Computed values

initially bare TiN(100), then modified (added F: 2.8 per nm²), recoil ejection of TiF from the surface, kick along the outward normal to the group TiF as a whole, which has 5 Ti-N bonds to the surface and whose Ti lies 1.82 Å below the highest atom, 0.71 nm² cell at 0 K, one trajectory after a recoil of 8.526 eV | r2SCAN molecular dynamics | rise of the TiF (at 10.35 fs): 0.51 Å | rise of the TiF (at 22.29 fs): 1.04 Å | rise of the TiF (at 35.94 fs): 1.53 Å | rise of the TiF (at 55.16 fs): 2.06 Å | rise of the TiF (at 77.61 fs): 2.51 Å | rise of the TiF (at 111.3 fs): 3.04 Å